Computed values

At the DFT (r2SCAN) level, monoclinic CuRu₄ in C2/m shows an average distance between Ru and its 12 nearest neighbours of 2.659 Å.